At the r2SCAN+rVV10 with HSE06 band edges level, BaCu₂S₂(100) deposited on La₂Zr₂O₇(110) shows a valence-band offset (film minus the substrate) of 3.18 eV and a conduction-band offset (film minus the substrate) of -0.332 eV. At the r2SCAN+rVV10 level, Zn(0001)/WC-terminated W₂C(110) (ζ-Fe2N type) shows a work of separation of 2.66 J/m2, a metal–substrate work of adhesion Wa (not exceeding 2σ_metal) of 1.15 J/m2, a contact angle of 0 deg and an interfacial separation of 1.68 Å. According to r2SCAN+rVV10, C2/m SrBi2O4(100) on R-3c PrAlO3(11-20) has a work of separation of 0.450 J/m2, a shortest distance across the interface of 2.53 Å and an interface dipole potential step ΔV of -1.03 eV. According to r2SCAN+rVV10, MgBe₂N₂(0001) grown on GaAs(111)A, coincidence cell 3 has a work of separation of 0.542 J/m2, a shortest distance across the interface of 2.35 Å and an interface dipole potential step ΔV of -1.08 eV. At the r2SCAN+rVV10 level, Fm-3m CaTe(100) on P4mm BaTiO3(100) shows a work of separation of 0.661 J/m2, a shortest distance across the interface of 2.39 Å and an interface dipole potential step ΔV of 0.335 eV. According to r2SCAN, Y₄PuSe₅ [Immm, #71] has a compression modulus of 80 GPa. According to r2SCAN+rVV10, YTaN2 [Pnma] has an adhesion energy per unit area on Cu(001) calculated with r2SCAN+rVV10 of 1.96 J/m2, a r2SCAN+rVV10 interfacial energy with Cu(001) of 2.29 J/m2 and a ratio of work of adhesion to work of cohesion for the interface with Cu(001) (DFT, r2SCAN+rVV10) of 0.48. At the r2SCAN+rVV10 with HSE06 band edges level, single-layer arsenene supported on Td-MoTe₂ (remark: this method failed a lab check: a barrier's change between two contacts, against spectra) shows an n-type Schottky barrier height of 1.21 eV and a p-type Schottky barrier height of 0.894 eV. At the r2SCAN+rVV10 with HSE06 band edges level, AlP(110) deposited on CuCl(110) shows a valence-band offset (film minus the substrate) of 0.182 eV and a conduction-band offset (film minus the substrate) of 0.0833 eV. According to r2SCAN+rVV10 with HSE06 band edges, AlF₃(011̄2) deposited on TaON(100) has a valence-band offset (film minus the substrate) of -3.56 eV and a conduction-band offset (film minus the substrate) of 4.11 eV. At the r2SCAN+rVV10 with HSE06 band edges level, AlAs(110) deposited on DyNiSb(110) (remark: 4f levels left out) shows a valence-band offset (film minus the substrate) of -0.762 eV and a conduction-band offset (film minus the substrate) of 0.786 eV. At the r2SCAN+rVV10 with HSE06 band edges level, P21/m TiS3(101) on Pna21 CdP2(100) shows a valence-band offset (film minus the substrate) of -0.486 eV and a conduction-band offset (film minus the substrate) of -1.52 eV.